Calculated properties

Crystal; Symmetry; Method; Result
YNi₂Sn; Pmma; r²SCAN; "optical reflectivity R at 450 nm 50 %; optical reflectivity R at 550 nm 54 %; optical reflectivity R at 633 nm 57 %; optical reflectivity R at 650 nm 56 %"
CsCrF₆; R3̄m; r²SCAN+U; "average Bader charge of Cs 0.97 e; average Bader charge of Cr 2.49 e; average Bader charge of F -0.58 e"